Computed values

Q: What does DFT (r2SCAN) give for monoclinic GaAlAsSb(010) surface (space group Cm) (10.6 Å film) (remark: doubtful)?
A: The density of states within about 0.2 eV of the Fermi level is 0.310 states/eV per atom.